Simulation summary

Calculations on an O atom (bonded to 3 In and 1 Ga; 3.04 Å from the defect) at an O vacancy holding one H (charge -1; as H on metal; the missing O was bonded to 1 In, 1 Ga and 1 Zn; nearest metals In at 1.7 Å, Zn at 1.8 Å, Ga at 2.3 Å, In at 3.7 Å and In at 4.2 Å) in amorphous InGaZnO4 of low density (4.75 g/cm³) with LAK on r2SCAN geometries (remark: such values missed their lab check; a learned potential made the glass; metals trap two of the electrons, and in HSE06 such forms are almost never as stable as charge +1) yield a ¹⁷O quadrupole coupling constant (C_Q) of -2.55 MHz.